DFT results

Ba₃CaNi [#166], Cu_Ni, 1 in 7
functional: HSE06 hybrid DFT
density of states within about 0.4 eV of the Fermi energy: 0.723 states/eV per atom

Sr₈Pd₅Au [#82], Ag_Pd (site 1 of 2), 20% Ag
functional: HSE06 hybrid DFT
density of states within about 0.4 eV of the Fermi energy: 0.441 states/eV per atom

ordered W₀.₄Mo₀.₆S₁.₈Se₀.₂ [#8], sheet, 2 layers
functional: rVV10
remark: doubtful
E_vac − E_VBM: 5.3 eV

MnFe₁₅ [#221], neutral V_Fe (site 2 of 4), 32-atom cell
functional: MS-B86bl
density of states within about 0.4 eV of the Fermi energy: 1.034 states/eV per atom
DOS spin polarization near E_F: -2.94 %
M_tot per cell: 75.65 Bohr magnetons
largest on-site spin moment: 2.788 Bohr magnetons

MgRu₂Ge₂ [#139], Os_Ru, 1 in 10
functional: HSE06 hybrid DFT
density of states within about 0.4 eV of the Fermi energy: 0.196 states/eV per atom

Ni₂AgSn, (100) film, about 9 Å thick ({0001} on the underlying hexagonal axes), with Bi for the outermost Sn
functional: r2SCAN meta-GGA
density of states within about 0.2 eV of the Fermi energy: 0.612 states/eV per atom

LaRuAsO(100) surface [#129], 8.2 Å film
functional: HSE06 hybrid DFT
density of states within about 0.2 eV of the Fermi energy: 0.237 states/eV per atom

Ti2WAl [P4/mmm], (110) surface, 6.8 Å film
functional: DFT (PBEsol)
work function: 4.6 eV

CaCuO₂ [#65]
functional: r2SCAN meta-GGA
elastic Debye temperature θ_D: 570.8 K

ScGeTe₄ [#36]
functional: SOGGA
remark: doubtful: it includes the strain energy of another functional's geometry
formation enthalpy: -0.5 eV per atom

ordered MnBr₀.₅I₂.₅ [#38]
functional: r²SCAN+rVV10
magnetic moment: 1.0 μ_B/atom

delafossite YCuO2 [R-3m], Au substituting for Cu, 1 in 7
functional: HSE06 hybrid DFT
calculated max. energy gap near E_F: 3.860 eV
calculated HOMO-LUMO energy gap ΔE_HL: 3.860 eV
lab value: undoped YCuO2 (phase not stated): optical gap = 3.5 eV

GeS2O8 [C2/m], F substituting for O (site 2 of 3), 1 in 24
functional: rVV10
M_tot per cell: 1 Bohr magnetons
largest on-site spin moment: 0.230 Bohr magnetons

ordered YSc₂In₀.₅Ga₀.₅C [#139]
functional: DFT (PBEsol)
average volume per atom: 19 Å³ per atom

RbNbCl₆(11-20) surface [#148], 14.1 Å film
functional: HSE06 hybrid DFT
electron affinity (EA): 5.0 eV

HfPo(001) surface [#225], 11.9 Å film
functional: GAM
density of states within about 0.2 eV of the Fermi energy: 0.940 states/eV per atom

Sr₂PbZr₃F₁₈ [#71]
functional: HSE06 hybrid DFT
calculated band-gap energy: 7.4 eV

Hf4TaNb3N8 [Pm], Zr substituting for Hf (site 3 of 4), 1 in 8
functional: r²SCAN+rVV10+SOC
remark: doubtful: it includes the strain energy of another functional's geometry
substitutional energy: 0.0 eV

NiCuTe [#216], neutral V_Te, 24-atom cell, from the pure elements
functional: r2SCAN meta-GGA
energy of formation: 3.4 eV

La₄GaSn₃ [#25], Zn_Ga, 1 in 4
functional: DFT-LDA
density of states within about 0.4 eV of the Fermi energy: 0.855 states/eV per atom

CaYPt2 [P4/mmm], (110) surface, 4.9 Å film
functional: DFT (PBEsol)
work function: 2.9 eV

NaBaAgSnS₄ [#82]
functional: HSE06 hybrid DFT
remark: doubtful: it includes the strain energy of another functional's geometry
formation enthalpy: -1.1 eV per atom

VSiO₃(001) surface [#15], 5.0 Å film
functional: DFT (PBEsol)
remark: not the ground state
magnetic moment: 0.4 μ_B/atom

ZrNi₂In₅(100) surface [#139], 10.8 Å film
functional: mBEEF
density of states within about 0.2 eV of the Fermi energy: 0.532 states/eV per atom

PtZn₃ [#12], neutral V_Zn (site 1 of 3), 32-atom cell, Pt-rich
functional: PET-MAD-S 1.6 (machine-learned potential)
energy of formation: 0.1 eV

BaIr8P4 [P-1]
functional: DFT-LDA
density of states within about 0.4 eV of the Fermi energy: 0.437 states/eV per atom

NbMoRuC(11-20) surface [#187], 7.5 Å film
functional: vdW-DF3-opt1
calculated band-gap energy: 0.0 eV

Hf₂ZrNbN₄(100) surface [#119], 6.7 Å film
functional: HSEsol
density of states within about 0.2 eV of the Fermi energy: 0.289 states/eV per atom

In₃Ga₃SSe₅ [#8]
functional: r²SCAN+D3(BJ)
calculated band-gap energy: 1.1 eV

PdAg₃(100) surface [#59], 11.6 Å film
functional: HSE06 hybrid DFT
calculated band-gap energy: 0.0 eV

BaCuMnSe₃(110) surface [#63], 3.8 Å film
functional: r²SCAN+SOC
magnetic moment: 0.7 μ_B/atom

MgInSnBi [P4mm]
functional: r²SCAN+SOC
density of states within about 0.2 eV of the Fermi energy: 0.409 states/eV per atom